1. K2TlInBr4 [P2/m, #10]: r²SCAN+SOC theoretical E_gap 3.02 eV
2. KTaF6 [Fm-3m]: PET-MAD-S 1.6 (machine-learned potential) formation energy -3.52 eV per atom
3. MoNiCuAl [F-43m, #216]: HLE17 magnetic moment per atom 0.46 μB per atom
4. PtCu2Al2 [Cm, #8]: DFT (PBEsol) electronic DOS in a window of about ±0.2 eV centered on the Fermi energy 0.261 states/eV per atom, shear modulus (VRH average) 63.24 GPa, VRH Young's modulus 168.1 GPa, Drude plasma energy ħω_p averaged over directions 5.889 eV, direction-averaged ρλ 12.35 10⁻¹⁶ Ω m², Poisson's ratio νH in the Hill approximation 0.329
5. Y3CuZrS7 [P6_3mc, #186]: mBEEF (remark: doubtful: it includes the strain energy of another functional's geometry) formation energy -1.88 eV per atom
6. Al2GaN2As [P3m1, #156]: PET-OMat-S (machine-learned potential) formation energy -0.63 eV per atom
7. CaIn2Te4 [I-4, #82]: DD-r²SCANH theoretical smallest direct gap 2.313 eV
8. Ta2NbRh [P4/mmm, #123]: DFT (PBEsol) electronic DOS in a window of about ±0.2 eV centered on the Fermi energy 0.744 states/eV per atom, average Fermi velocity 4.061 10⁵ m/s, shear modulus (VRH average) 81.90 GPa, VRH Young's modulus 219.5 GPa, single-crystal elastic constant C11 329.8 GPa, single-crystal elastic constant C12 191.2 GPa
9. Sn5SSe3Te [R3m, #160]: r2SCAN meta-GGA formation energy -0.38 eV per atom
10. CsBrF2 [P63/mmc]: DFT (PBEsol) formation energy -1.87 eV per atom
11. ordered Cd0.75Hg0.25Te [R3m, #160], uniaxially strained by +1.5% along [1-100]: Stillinger-Weber (force field) mean atomic volume 34.1 Å^3/atom
12. Cu2PbCl6 [R3]: rVV10 (remark: without LO-TO splitting) highest Γ-point phonon frequency 298 cm^-1
13. ScRuCo2C [P4/mmm, #123], -2% isotropic strain within the (001) plane: r2SCAN meta-GGA (remark: without LO-TO splitting) highest Γ-point phonon frequency 602 cm^-1
14. β-ZrSi [Cmcm]: r²SCAN+SOC (remark: doubtful) average Fermi velocity 4.955 10⁵ m/s
15. ordered In0.25Ga0.75Sb [P-43m, #215]: PET-OMat-S+D3(BJ) (machine-learned potential) mean atomic volume 30.3 Å^3/atom
16. Zn4SSeTe2 [R3m, #160]: DFT-LDA formation energy -0.40 eV per atom
17. ZrInSn [Cmcm, #63]: r2SCAN meta-GGA electronic DOS in a window of about ±0.2 eV centered on the Fermi energy 0.480 states/eV per atom
18. Al4P2AsSb [P3m1, #156]: DFT-LDA direction-averaged hole mass mh (harmonic mean) 0.273 m0
19. GaAl2N3 [P-3m1, #164], under 12 GPa pressure: PET-OMat-S (machine-learned potential) mean atomic volume 8.5 Å^3/atom
20. CaLaAg4 [Imm2, #44]: r2SCAN meta-GGA (remark: without LO-TO splitting) highest Γ-point phonon frequency 169 cm^-1
21. Sr2CuO4 [I4/mmm, #139], under 8 GPa pressure: DFT (PBEsol) mean atomic volume 12.1 Å^3/atom
22. Zn6S2Te3Se [Cm, #8]: DFT (PBEsol) lowest Γ-point phonon frequency excluding acoustic modes (imaginary reported as negative) 38.53 cm^-1
23. HfZr2In9 [Fmmm]: SG4 mean atomic volume 21.7 Å^3/atom
24. titania [Pna2_1, #33]: DFT (PBEsol) length of lattice vector a 5.893 Å, cell parameter along the b axis 8.333 Å, lattice parameter c 5.892 Å, volumetric mass density 1.833 g/cc, average distance from each atom to its closest neighbor 1.804 Å, shortest O nearest-neighbour distance 1.804 Å [experiment: TiO2 (tetragonal 4/mmm): density = 4250 kg/m³ (single crystal)]
25. Al2In2NP2As [Pm]: MACE-MPA-0 (machine-learned potential) shear modulus (VRH average) 31.58 GPa, VRH Young's modulus 83.54 GPa, max. Γ phonon freq. (computed cell) 593.9 cm^-1, energy of mixing ΔE_mix (reference states: Al4NP2As and In4NP2As, both in space group Pm) -32.99 meV atom⁻¹, Poisson's ratio νH in the Hill approximation 0.323, HV (empirical estimate) 4.768 GPa
26. Mo5Pt3 [Cmmm], on the lattice of Nb5Pt3: WC electronic DOS in a window of about ±0.2 eV centered on the Fermi energy 1.074 states/eV per atom
27. C2H3AuClN [P2_1/m, #11]: rVV10 (remark: without LO-TO splitting) highest Γ-point phonon frequency 3023 cm^-1
28. Ag3PSe4 [Pmn2_1, #31]: HSEsol theoretical E_gap 1.33 eV
29. Ba3S2Se [P-3m1, #164], in the Pb3S2Se lattice: DFT (PBEsol) theoretical E_gap 1.35 eV
30. IrPd [P-6m2, #187]: DFT (PBEsol) Debye temperature (elastic) 310.4 K
31. Sr2RuInO6 [Fm-3m, #225]: SCAN+rVV10 (remark: not the ground state) theoretical E_gap 1.07 eV
32. YCuSe2 [R-3m, #166]: DFT-LDA mean atomic volume 27.3 Å^3/atom